Calculated properties

formula	theory	remark	enthalpy of reaction at 298 K [kJ mol⁻¹]
ligand-exchange pathway from ScCl3 + SiF4 to ScCl2F + SiClF3 in the gas phase	PW6B95-D3(BJ)//ωB97X-D3(BJ)	not checked against measurements	36.8
gas-phase protolytic ligand exchange between PtCl2(CO)2 and CH3C(O)OH forming Pt(CH3C(O)O)Cl(CO)2 and HCl	PBE0-D3(BJ)//ωB97X-D3(BJ)	the same calculation in ωB97M-V missed its lab check on transition metals' reaction enthalpies; a species has a lower, rearranged form	68.7
the gas-phase ligand exchange HfF4 + Al(N(CH3)2)3 → Hf(N(CH3)2)F3 + Al(N(CH3)2)2F	r2SCAN-D4//ωB97X-D3(BJ)	not checked against measurements	-0.5
the gas-phase ligand exchange HfF4 + In(CH3)3 → Hf(CH3)F3 + In(CH3)2F	CCSD(T)//ωB97X-D3(BJ)	not checked against measurements	97.7